DFT results

compound  symmetry  functional  remark  result
Cs3Pm2TbSe6  C2/m  r2SCAN+rVV10  -  electron DOS mass mde 1.2 m_0; conduction-band effective DOS at room temperature 3.3e+19 cm⁻³; energy difference between the first and second conduction bands 0.48 eV; hole effective mass mh* 0.80 m_0; density of states effective mass of holes 1.5 m_0; hole effective density of states (Nv) at room temperature 4.5e+19 cm⁻³
La5Sn11  Immm  r²SCAN  -  R at λ = 450 nm 56 %; R at λ = 550 nm 56 %; R at λ = 633 nm 57 %; R at λ = 650 nm 58 %
Ni2Rh  C2/c  r²SCAN  -  electric field gradient Vzz at Rh -1.64 ×10²¹ V/m²; EFG asymmetry (Rh) 0.16
Rb2Nd2US6  C2/m  HSE06  4f levels left out  calculated band gap 2.66 eV
YPtCuIn  F-43m  r²SCAN  -  plasma frequency 5.58 eV; Fermi velocity vF (rms) 6.81 ×10⁵ m/s; ρ·λ 11.1 ×10⁻¹⁶ Ω m²
Al2O3  R-3  r²SCAN  -  elastic modulus c15 7.6 GPa
Zr4Pd3Pt  Pm  r²SCAN  -  bulk modulus B 152 GPa
SrTe2  Pnma  r2SCAN+rVV10  -  ratio of bulk to shear moduli (K/G) 1.60; longitudinal sound velocity 3.58 km/s; transverse wave speed cT 2.09 km/s; Debye velocity 2.32 km/s; Debye temperature TD 215 K; lower limit of lattice thermal conductivity 0.42 W/mK